DFT results

Crystal & Symmetry & Method & ρ × λ (worst axis) [×10⁻¹⁶ Ω m²] \\
\hline
SrNiP & P63/mmc & r²SCAN & 200 \\
SrY$_{2}$Ge$_{2}$ & P4/mbm, #127 & r²SCAN & 50.9 \\
ZrCu$_{4}$Al$_{2}$ & P2$_{1}$/m, #11 & r²SCAN & 27.1 \\
Li2Pt2Zn3Al & P-4m2 & r²SCAN & 10.4 \\